Computed values

PET-OMat-S (machine-learned potential) predicts that Ga substituting for Zn in Mg2ZnO3 in Immm (1 in 5) has a ΔE_sub of 1.3 eV.
GGA-PBEsol predicts that a Ga dopant on a Sn site (Ga_{Sn}) in ordered Sn0.125Si0.375Ge0.5 in P-43m (1 in 4) (remark: doubtful) has a ΔE_sub of -0.2 eV.
r²SCAN gives Ba substituting for La in LaN3O6 in R3m (1 in 5) a ΔE_sub of 3.0 eV.
PBE+D3(BJ) gives a Sb dopant on a Te site (Sb_{Te}) in Mo3TaS6Te2 in P-6m2 (1 in 6) a ΔE_sub of 0.6 eV.
PBE+D3(BJ) predicts that a Br dopant on a Se site (Br_{Se}) (next to 3 W) in Mo3WS6Se2 in P3m1 (1 in 6) has a ΔE_sub of 1.2 eV.
r2SCAN+rVV10 gives a Nb dopant on a vanadium site (Nb_{V}) in WVN2 in Imm2 (1 in 8) (remark: doubtful: it includes the strain energy of another functional's geometry) a ΔE_sub of 0.5 eV.
GGA-PBE predicts that In substituting for Cd (site 3 of 3) in Cd3Hg2Te5 in Cm (1 in 9) (remark: doubtful) has a ΔE_sub of 0.6 eV.
r²SCAN gives an Al dopant on a B site (Al_{B}) in AlB2-type MgB2 in P6/mmm (1 in 16) (remark: doubtful: it includes the strain energy of another functional's geometry) a ΔE_sub of 2.8 eV.
SevenNet-0 (machine-learned potential) gives a F dopant on a N site (F_{N}) (next to 3 Ti and 3 Zr) in Ti2Zr2CN3 in R-3m (1 in 12) a ΔE_sub of -0.4 eV.
DFT-LDA predicts that a Ga dopant on an Ir site (Ga_{Ir}) in NiIr2RuSi8 in Cmmm (1 in 4) (remark: doubtful: it includes the strain energy of another functional's geometry) has a ΔE_sub of 2.4 eV.
SevenNet-0 (machine-learned potential) gives a Ga dopant on an Al site (Ga_{Al}) (next to 3 Ag, 6 Al and 3 Cu) in Al2Cu2Ag in R3m (1 in 14) a ΔE_sub of 0.1 eV.
PBEsol+D3 predicts that a Br dopant on a Se site (Br_{Se}) (next to 6 Sb) in BiSb3Se3Te3 in Cm (1 in 9) (remark: doubtful: it includes the strain energy of another functional's geometry) has a ΔE_sub of -0.2 eV.
DFT-LDA predicts that an I dopant on a S site (I_{S}) in PbNbS2 in P63/mmc (1 in 16) has a ΔE_sub of 1.2 eV.
PET-OMat-S (machine-learned potential) gives a Ge dopant on a Sn site (Ge_{Sn}) in SnBa2O4 in I4/mmm (1 in 5) a ΔE_sub of 0.3 eV.
PET-OMat-S (machine-learned potential) predicts that an As dopant on a Ge site (As_{Ge}) in Si4GeC3 in P-43m (1 in 4) has a ΔE_sub of -0.8 eV.
GGA-PBEsol predicts that a C dopant on a N site (C_{N}) in B1 ZrN (1 in 16) (remark: doubtful) has a ΔE_sub of 1.6 eV.